First-principles data

When BaCuSb2 (space group P4/nmm) is calculated with r2SCAN meta-GGA, the magnetic moment per atom is 0.00 μB per atom.

We ran r2SCAN meta-GGA on Li2ZrPd2As2 (space group R-3m) and found that its magnetic moment per atom is 0.00 μB per atom.

When InOCl (space group Pmmn) is calculated with r2SCAN meta-GGA, the magnetic moment per atom is 0.00 μB per atom.

We ran r2SCAN meta-GGA on Sc3Mg2ZrSi4 (space group Amm2) and found that its magnetic moment per atom is 0.00 μB per atom.

When BaRe2P2 (space group I4/mmm) is calculated with r2SCAN meta-GGA, the magnetic moment per atom is 0.00 μB per atom.

We ran DFT (PBE) on BaAu2SnSe4 (space group I222) and found that its magnetic moment per atom is 0.00 μB per atom.

When CsPbBr3 (space group P63/mmc) is calculated with r²SCAN+rVV10, the magnetic moment per atom is 0.00 μB per atom.

When Ca2CdAsP (space group Cmc21) is calculated with r2SCAN meta-GGA, the magnetic moment per atom is 0.00 μB per atom.

When Nb9Ni4Ge (space group I4/mcm) is calculated with r2SCAN meta-GGA, the magnetic moment per atom is 0.00 μB per atom.

We ran r2SCAN meta-GGA on Zr4PtSi4 (space group Amm2) and found that its magnetic moment per atom is 0.00 μB per atom.

When SrSeO4 (space group Cmcm) is calculated with r2SCAN meta-GGA, the magnetic moment per atom is 0.00 μB per atom.

We ran r2SCAN meta-GGA on Mn6Au2Sn (space group Cmcm) and found that its magnetic moment per atom is 0.00 μB per atom.

When MgHfH6 (space group Pm-3) is calculated with DFT (PBE), the magnetic moment per atom is 0.00 μB per atom.

When Cs3Cu3P2 (space group R-3m) is calculated with HSE06 hybrid DFT, the magnetic moment per atom is 0.00 μB per atom.

When Zn2Cr3O8 (space group R-3m) is calculated with r²SCAN+U (remark: the magnetic order is undecided), the magnetic moment per atom is 0.00 μB per atom.

When Fr2LiIr(CN)6 (space group Fm-3m) is calculated with r²SCAN+rVV10, the magnetic moment per atom is 0.00 μB per atom.